First-principles data

- Ba7Bi5Lu3O24 (space group P21/m): r2SCAN formation energy -2.37 eV/atom
- N3O6Rh (space group R3): r2SCAN formation energy -0.37 eV/atom
- C4GeMn8Pr4Si3 (space group Pm): r2SCAN formation energy -0.40 eV/atom
- CoFe3O10V2 (space group P21/c): r2SCAN+U formation energy -1.92 eV/atom
- GaLa3P4 (space group R-3m): r2SCAN+rVV10 formation energy -1.26 eV/atom
- GeSi2Sn (space group Cmcm): r2SCAN formation energy 0.08 eV/atom
- OsTaZr (space group Imma): r2SCAN formation energy -0.45 eV/atom
- PdSi6 (space group Cm): r2SCAN formation energy -0.08 eV/atom
- La3O4 (space group P-3m1): r2SCAN formation energy -3.50 eV/atom
- sillimanite (Al2SiO5) (space group Pnma): r2SCAN formation energy -3.20 eV/atom [observed: formation enthalpy -2587.8 kJ/mol, or -3.3525 eV/atom (sillimanite, 298 K)]
- MgMnN2 (space group Pna21), no spin: r2SCAN formation energy -0.49 eV/atom
- ilmenite silver metaantimonate (space group R-3): r2SCANh formation energy -1.14 eV/atom
- YFePdAs2 (space group P3m1): r2SCAN formation energy -0.77 eV/atom
- KTe2Ti (space group Cm): r2SCAN+rVV10 formation energy -1.04 eV/atom
- GePdY (space group Imm2): r2SCAN formation energy -1.05 eV/atom
- AsBF6 (space group P1): r2SCAN+rVV10 formation energy -2.65 eV/atom
- Al2Mg2O5 (space group P-1): r2SCAN formation energy -3.16 eV/atom
- BeBiNiO4 (space group Pnma): r2SCAN+U formation energy -1.64 eV/atom
- Ca2CuMo (space group P4/nmm): r2SCAN formation energy 0.26 eV/atom
- Ag2NbO3 (space group Pma2): r2SCAN+rVV10 formation energy -1.71 eV/atom
- Zn3SnGe2Sb2Te2 (space group I-4m2): r2SCAN+rVV10 formation energy -0.20 eV/atom
- Al4O3 (space group P21/m), nonmagnetic calculation: r2SCAN formation energy -2.22 eV/atom
- AgSiTe2 (space group P43212): r2SCAN+rVV10 formation energy -0.10 eV/atom
- BTa3 (space group P4/mbm): r2SCAN formation energy -0.37 eV/atom
- CuMgZn3 (space group R-3m): r2SCAN formation energy -0.09 eV/atom
- RhTa2Zn (space group P4/mmm): r2SCAN formation energy -0.36 eV/atom
- Br6SiYb (space group P-31m): r2SCAN+rVV10 formation energy -1.34 eV/atom
- Au2CrO6Pt (space group P2/m): r2SCAN+U formation energy -0.89 eV/atom
- PbIn2S4 (space group Pnma): r2SCAN formation energy -0.75 eV/atom
- r-boron monosulfide: r2SCAN+rVV10 formation energy -0.49 eV/atom
- zinc-blende GeSi (space group F-43m), nonmagnetic calculation: r2SCAN formation energy 0.01 eV/atom
- Ga2O (gallium(I) oxide) (space group P21/c): r2SCAN formation energy -1.11 eV/atom [observed: Ga2O (phase not stated): formation enthalpy -85 kcal/mol (298 K)]